First-principles data

We ran HSE06//r2SCAN+rVV10 on α-quartz SiO2(10-10) with 7.6 vicinal silanols per nm², after adsorbing 3.1 HCl per nm² (surface area of 1.31 nm² per cell) and found that its highest occupied level of the slab's upper half (relative to vacuum) is -9.10 eV and its lowest unoccupied level of the slab's upper half (relative to vacuum) is -1.49 eV.